compound; system; theory; remark; in-plane IR intensity per cell (x + y) [km/mol]
SiO2(101) (α-cristobalite, 4.9 single silanols/nm²); "band of the rock of CH3 bonded to C (the highest in wavenumber of 5 such; 3 modes per cell) at the reacting site after the step O-H* + Hf(OiPr)4 → O-Hf(OiPr)3* + iPrOH, cell area 1.6 nm²"; PBEsol; "not checked against measurements; another conformer than in r2SCAN+rVV10; the product may have lower forms; rough, from few k-points"; 100